Crystal & Space group & Functional & Remark & Energy of mixing from V3Ir5 and Nb3Ir5 in the Amm2 structure [meV/atom] \\
\hline
NbV2Ir5 & Amm2 & revTPSS & doubtful: it includes the strain energy of another functional's geometry & 9.443 \\